1. monoclinic Cs$_{5}$GdS$_{4}$ [No. 15]: DFT (PBE) formation energy -1.34 eV/atom
2. Cu5O2Cl6 [P-1]: r²SCAN+rVV10 calculated band gap 0.61 eV
3. Cr3CoB2 [Fmm2]: DFT (r2SCAN) formation energy -0.19 eV/atom
4. NaRe2ON3 [Pm]: DFT (r2SCAN) shear modulus 71 GPa, Young's modulus 181 GPa
5. monoclinic CsRb$_{2}$TlSe$_{2}$ [No. 11]: hybrid DFT (HSE06) calculated least direct gap 2.65 eV
6. hexagonal V$_{2}$AlB$_{6}$ [No. 191]: DFT (PBE) formation energy -0.48 eV/atom
7. rhombohedral GaCrSe$_{2}$ [No. 166]: DFT (PBE) formation energy -0.39 eV/atom
8. orthorhombic SrLaCuCoO$_{5}$ [No. 25]: r²SCAN linear response, Monte Carlo Néel temperature by linear response 593 K
9. NaMn2SnS6 [C2/m]: DFT (r2SCAN) volume 22.5 Å³/atom
10. Cs2CoCrS4 [C2/m]: hybrid DFT (HSE06) band gap by HSE06 1.60 eV
11. cubic MnRhTe [No. 216]: DFT (r2SCAN) largest atomic moment 4.06 μB, magnetisation 0.83 T, size of the spin polarisation at Fermi level 65 %, lead of parallel spins over the best other order 22 meV per magnetic atom
12. LiOsSn4 [I4/mcm]: DFT (r2SCAN) volume 20.7 Å³/atom
13. monoclinic ZnAl$_{2}$Te$_{4}$ [No. 11]: r²SCAN+rVV10 volume 31.1 Å³/atom
14. Pb5O4S [Pmmn]: hybrid DFT (HSE06) calculated least direct gap 2.03 eV
15. orthorhombic LiCrGeO$_{4}$ [No. 63]: r²SCAN+U formation energy -2.17 eV/atom
16. KLaAlF7 [P21]: r²SCANh net magnetic moment 0.00 μB/atom